DFT results

With r²SCAN-L, we obtain for Sc2PdAg (Fm-3m, No. 225) a heat of formation of -0.52 eV atom⁻¹.